Simulation summary

| crystal | space group | case | functional | remark | maximum zone-center phonon frequency (no LO-TO splitting) [cm^-1] |
|---|---|---|---|---|---|
| monoclinic GeSi7 | Pm, #6 | +2.4% uniaxial strain along [001] | PET-MAD-S 1.6 (machine-learned potential) | without LO-TO splitting | 495 |
| hexagonal Ba3BiN | P6_3/mmc, #194 | - | DFT-PBE | without LO-TO splitting | 426 |
| In4AlN2As3 | C2 | - | PET-MAD-S 1.6 (machine-learned potential) | without LO-TO splitting | 604 |
| trigonal Al2NiTi | P3m1, #156 | - | DFT-PBE | without LO-TO splitting | 328 |